Calculated properties

Q: What does r2SCAN+rVV10 give for Y5BiTe4 (Immm)?
A: The interband ε2 (0.5 eV) is 13, the interband ε2 (0.75 eV) is 3.9, the interband ε2 (1 eV) is 2.4, the interband ε2 (1.25 eV) is 1.9, the interband ε2 (1.5 eV) is 1.9 and the interband ε2 (2 eV) is 3.1.

Task: estimate the r²SCAN result for Sc2Zr2CBi2 (I4/mmm).
Answer: interband ε2 (3 eV) 11 and interband ε2 (5 eV) 10

Task: estimate the r²SCAN result for Au5Sr (F-43m).
Answer: interband ε2 (3 eV) 9.4 and interband ε2 (5 eV) 4.4

Task: estimate the r²SCAN result for Sc8Ge3Se4S (R-3m).
Answer: interband ε2 (0.5 eV) 5.3, interband ε2 (0.75 eV) 5.1, interband ε2 (1 eV) 7.7, interband ε2 (1.25 eV) 9.8, interband ε2 (1.5 eV) 11 and interband ε2 (2 eV) 13

Q: What does r²SCAN give for Sc8CTe3Se3 (R-3m)?
A: The interband ε2 (0.5 eV) is 21, the interband ε2 (0.75 eV) is 28, the interband ε2 (1 eV) is 25, the interband ε2 (1.25 eV) is 16, the interband ε2 (1.5 eV) is 13 and the interband ε2 (2 eV) is 7.1.

Q: What does r2SCAN+rVV10 give for CoY (R-3m)?
A: The interband ε2 (0.5 eV) is 34, the interband ε2 (0.75 eV) is 33, the interband ε2 (1 eV) is 34, the interband ε2 (1.25 eV) is 23, the interband ε2 (1.5 eV) is 20 and the interband ε2 (2 eV) is 16.

Q: What does r2SCAN+rVV10 give for AuSr3N (Pm-3m)?
A: The interband ε2 (0.5 eV) is 66, the interband ε2 (0.75 eV) is 19, the interband ε2 (1 eV) is 8.3, the interband ε2 (1.25 eV) is 5.6, the interband ε2 (1.5 eV) is 3.3 and the interband ε2 (2 eV) is 3.6.

Task: estimate the r²SCAN result for Zn5Pt (C2/m).
Answer: interband ε2 (0.5 eV) 46, interband ε2 (0.75 eV) 41, interband ε2 (1 eV) 32, interband ε2 (1.25 eV) 27, interband ε2 (1.5 eV) 27 and interband ε2 (2 eV) 22

Task: estimate the r²SCAN result for Mn2Hf (R-3m).
Answer: interband ε2 (0.5 eV) 50, interband ε2 (0.75 eV) 40, interband ε2 (1 eV) 34, interband ε2 (1.25 eV) 31, interband ε2 (1.5 eV) 28 and interband ε2 (2 eV) 24

Task: estimate the r²SCAN result for AuSr2Ge2Si (Fmmm).
Answer: interband ε2 (3 eV) 12 and interband ε2 (5 eV) 7.2

Task: estimate the r²SCAN result for ordered SrIn2Ga1.5Al0.5 (P-4m2).
Answer: interband ε2 (3 eV) 18 and interband ε2 (5 eV) 3.9

Q: What does r²SCAN give for Fe3Co (I4/mmm)?
A: The interband ε2 (3 eV) is 16 and the interband ε2 (5 eV) is 5.8.